Simulation summary

low-density amorphous InGaZnO₄ (5.53 g/cm³), Ga atom (with a share of the trapped electrons; neighbours O at 1.84, 1.90 and 1.93 Å; nearest metal Zn at 2.34 Å; 1.7 Å from the defect) at an O vacancy (charge 0; the missing O was bonded to 2 Ga and 3 Zn; nearest metals Zn at 1.7 Å, Ga at 1.7 Å, Ga at 2.3 Å, Zn at 2.4 Å and Zn at 2.5 Å)
functional: HSE06 ΔSCF on r2SCAN geometries
remark: not checked against measurements; a learned potential made the glass
core-level Ga 2p binding-energy shift (relative to its element's mean in the defect-free film): -0.36 eV